DFT results

formula & case & functional & remark & ΔE$_{sub}$ of In relative to the most stable In state there [eV] \\
\hline
In hopping along the Ir/TiN coincidence interface (Ir(111) ∥ TiN(111), Ti-terminated) & 16:13 supercell match, relative rotation 13.9°, with the strain (0.8% and 0.8%) applied to TiN & PBEsol & the same calculation in r2SCAN missed its lab check; an idealized interface & 0.00 \\